DFT results

Compound & System & Method & Remark & Lowest segregation energy, referenced to a substitutional site in bulk NiAl (negative values favour segregation) [eV] \\
\hline
substitutional Zn at the Ni site of the Σ5 (310)[001] symmetric tilt grain boundary in CsCl-type NiAl & one segregated atom for every 0.78 nm² of boundary & r²SCAN & not checked against measurements & -0.64 \\